Computed values

Crystal	Space group	System	Functional	Remark	Result
orthorhombic TiGeO₄	Pnc2	Al dopant on a Ti site, sublattice concentration 1/4	RPBE	doubtful: it includes the strain energy of another functional's geometry	substitution energy 2.67 eV
rhombohedral AlScY₂O₆ (11-20)	R-3	5.5 Å thick film	DFT (PBEsol)	-	electron affinity 2.38 eV